HSE06 hybrid DFT predicts that a neutral Ti-on-Co antisite (TiCo) (site 1 of 3) in rhombohedral Co9WTi2 in R3m (periodic cell with 36 atoms) has a density of states N(E) averaged over approximately EF ± 0.4 eV of 0.446 states/eV per atom.
v2-sregTM gives a neutral Zr vacancy in Zr2Zn3 in P4/mbm (30-atom cell) a density of states N(E) averaged over approximately EF ± 0.4 eV of 0.668 states/eV per atom.
rVV10 predicts that a neutral Te vacancy (VTe) (site 1 of 2) in monoclinic ordered HfS1.2Se0.4Te0.4 in Cm (periodic cell with 30 atoms) (remark: doubtful: it relaxed to a cell whose proportions differ from the given one's by over 8%) has a density of states N(E) averaged over approximately EF ± 0.4 eV of 0.366 states/eV per atom.
r2SCAN meta-GGA predicts that a neutral Y vacancy (VY) (next to 3 Ge and 3 Se) in triclinic ordered Y3GeSe1.5S0.5 in P-1 (periodic cell with 36 atoms) has a density of states N(E) averaged over approximately EF ± 0.4 eV of 0.240 states/eV per atom.
DFT-LDA predicts that Au at the Pt position (AuPt) in cubic PtFe3 in Pm-3n (1 of 8 replaced) has a density of states N(E) averaged over approximately EF ± 0.4 eV of 1.097 states/eV per atom, a spin polarization around the Fermi energy of -34.61 %, a total spin magnetic moment of the cell of 64.76 Bohr magnetons and a largest atomic spin magnetic moment of 2.555 Bohr magnetons.
GGA-PBEsol gives P at the C position (PC) in tetragonal HfCrCN in P4/mmm (1 of 8 replaced) a density of states N(E) averaged over approximately EF ± 0.4 eV of 0.373 states/eV per atom, a total spin magnetic moment of the cell of 0.000 Bohr magnetons and a largest atomic spin magnetic moment of 2.289 Bohr magnetons.
r2SCAN+D3(BJ)+SOC gives a neutral W vacancy in Ta4WRu3 in I4/mmm (32-atom cell) a density of states N(E) averaged over approximately EF ± 0.4 eV of 0.730 states/eV per atom.
HLE17 gives a neutral Au vacancy (VAu) in cubic Cu4AuRh in F-43m (periodic cell with 24 atoms) a density of states N(E) averaged over approximately EF ± 0.4 eV of 0.359 states/eV per atom.